Computed values

h-BN (P6_3/mmc, hexagonal), N_{B}-Mg_{B} complex, at the measured lattice, charge 0, spin 1/2, about C1 symmetry, nucleus: B with 3 N at 1.44 to 1.47 Å, 2.46 Å from the atom with the most spin by r²SCAN on HSE06 geometries (remark: in a test radical the isotropic part was over 25% off the all-electron value) -> isotropic component of the boron-11 hyperfine interaction 0.39 MHz, b(¹¹B) (A∥ = a + 2b) 2.40 MHz
gas-phase metathesis reaction Cu(C5H7O2)2 + SiCl4 ⟶ Cu(C5H7O2)Cl + SiCl3OC(CH3)(CHC(CH3)(O)), acac: acetylacetonate by PW6B95-D3(BJ)//ωB97X-D3(BJ) (remark: not checked against measurements) -> relative enthalpy of the transition state at 298 K, doublet path, step 2/2, versus separated reactants 20.9 kJ mol⁻¹
reaction Rh(acac) + HF → RhH(acac)F in the gas phase, acac: acetylacetonate by PBE0-D3(BJ)//ωB97X-D3(BJ) (remark: the same calculation in ωB97M-V missed its lab check on activation energies; a ground state's spin is unsure) -> ΔH‡(298 K) relative to separated reactants on the singlet surface -8.3 kJ mol⁻¹
lithium interstitial close to the amorphous HfO2/amorphous InGaZn4O7 interface, 1.6 Å into the amorphous InGaZn4O7 from interface 2, bonded to 4 O + 1 Zn at charge +1 by r²SCAN (remark: one site in one model; shallow levels aren't counted; includes a wider rearrangement of the stack) -> thermodynamically stable charge state for all Fermi levels in the gap of amorphous InGaZn4O7 1 e
uncovered (111) face of aluminum, C atom (in C2H5; bonded to 2 H and C, and to Al of the surface) of reacted GaEt3 (split into C4H10Ga (on Al) and C2H5 (on Al)), coverage 0.91 per nm² by r²SCAN ΔSCF on r²SCAN+rVV10 geometries (remark: its lab check passed, but had no case like this; other products may be lower) -> BE(C 1s) relative to the Fermi edge with single-line experimental calibration 283.15 eV
Co_6/IrO2(110) (clean surface), unreacted with the surface by RPBE (remark: the same calculation in r2SCAN+rVV10 missed its lab check; may include a change of the surface itself; the thin slab distorts) -> energy of the heaped or upright form relative to the flat-lying form -0.06 eV
inward diffusion of C at the Si-terminated MnP-type RhSi(011) surface, axes b < a < c, 1.3 C atoms/nm², from its most stable site up to 2.15 Å deep to that 2.15 to 4.3 Å deep by RPBE on rescaled rev-vdW-DF2 geometries (remark: not checked against measurements) -> overall energy barrier without zero-point correction 1.20 eV
baddeleyite-type HfO2, Li_{i}-La_{Hf} complex, charge 0 by r²SCAN (remark: such values missed their lab check) -> O 1s initial-state CLS (binding-energy scale, perfect-crystal reference) of one atom at a distance of 3.1 Å from the defect centre 0.24 eV, O 1s binding energy shift from the defect-free crystal in the initial-state approximation, for one atom 3.3 Å from the defect centre (lower value of 2 site types at this distance) -0.26 eV, initial-state ΔEB(O 1s) w.r.t. perfect crystal (one atom at r = 3.3 Å from defect center, higher-valued of 2 site types at this r) 0.27 eV, O 1s initial-state CLS (binding-energy scale, perfect-crystal reference) of one atom at a distance of 3.5 Å from the defect centre 0.18 eV, O 1s initial-state CLS (binding-energy scale, perfect-crystal reference) of one atom at a distance of 3.6 Å from the defect centre -0.40 eV, O 1s initial-state CLS (binding-energy scale, perfect-crystal reference) of one atom at a distance of 3.8 Å from the defect centre -0.28 eV
non-crystalline In–Ga–Zn oxide with [In]:[Ga]:[Zn] = 2:1:3, O atom (bonded to 2 In and 2 Zn; 3.80 Å from the defect) at interstitial H (charge +1; as a hydroxyl; nearest metals Zn at 2.4 Å, Zn at 2.4 Å, In at 2.5 Å, In at 2.6 Å and In at 2.7 Å) by LAK on r²SCAN geometries (remark: such values missed their lab check; a learned potential made the glass) -> ¹⁷O quadrupolar coupling constant C_Q 1.97 MHz
C2H6 on η2-CuAl(001) with mixed Al/Cu termination (cell axes ordered b < c < a) by optB88-vdW//rev-vdW-DF2 (remark: the same calculation in rev-vdW-DF2 missed its lab check) -> chemisorption or physisorption energy (negative if bound) -0.28 eV, formation energy w.r.t. CH4(g) + H2(g) 0.44 eV
tetragonal ZrO2:La,V (P42/nmc, 9.38% La and 9.38% V relative to all cations), stress-free, one quasi-random Zr26La3V3O64 cell by HSE06 (remark: the same calculation in r2SCAN+rVV10 missed its lab check; the tetragonal cell is distorted, and is tetragonal only on average) -> one third of the trace of the static dielectric tensor at fixed strain 34.8, lowest principal static dielectric constant at constant strain 25.6, intermediate principal clamped static permittivity ε^S 35.7, maximum principal value of the clamped static dielectric tensor (constant strain) 43.0
a-Ga-Zn-O (cation ratio Ga:Zn = 2:1), O atom (bonded to 2 Ga and 1 Zn; 3.88 Å from the defect) at interstitial H (charge -1; as a hydroxyl; nearest metals Ga at 2.3 Å, Zn at 2.4 Å, Ga at 2.5 Å, Ga at 2.5 Å and Zn at 2.7 Å) by r²SCAN (remark: not checked against measurements; a learned potential made the glass; metals trap two of the electrons; includes a lasting rearrangement of the glass; without the cell's charged background, about 0.2 eV higher per unit of positive charge; with the core hole its sign may differ) -> initial-state chemical shift of the O 1s binding energy from its mean in the defect-free film -0.32 eV, initial-state O 1s core-level shift (CLS) from the same atom's binding energy in the pristine structure 0.12 eV